Calculated properties

Crystal  Space group  Theory  G_VRH [GPa]  E_VRH [GPa]  Poisson's ratio (Hill)  Longitudinal sound velocity vl (polycrystalline) [km s⁻¹]  Shear sound speed (polycrystalline) [km s⁻¹]  Debye temperature from elastic constants [K]
orthorhombic Ta6W5Mo  Immm  EAM (force field)  100.7  264.7  0.315  4.634  2.409  313.7